Calculated properties

LDA on r²SCAN+rVV10 geometries gives a free-standing (100) film of 12 cation layers cut from antipolar orthorhombic (Pbca) ZrO2 (indexed on a 10.1 × 5.3 × 5.1 Å cell, bare) (remark: not checked against measurements) a surface energy (mean of both faces) of 1.94 J/m^2, an E_rel (reference: bulk monoclinic P21/c) of 296.9 meV per cation, an E(parent bulk) − E(monoclinic P21/c bulk) of 26.4 meV per cation and an abs(E_vac(top face) − E_vac(bottom face)) of 0.01 eV.

r²SCAN on r²SCAN+rVV10 geometries predicts that a vacuum-separated HfO₂ (010) slab containing 4 cation planes and constructed from the non-centrosymmetric orthorhombic structure (space group Pca2_1) (polar axis c, with 2 H2O taken up on each face per 26 Å² cell) (remark: the same calculation in r2SCAN+rVV10 missed its lab check) has a surface energy (mean of both faces, relative to the crystal and free H2O at 0 K) of -0.18 J/m^2 and an E_ads per H₂O on the clean slab (negative if exothermic) of -1.849 eV.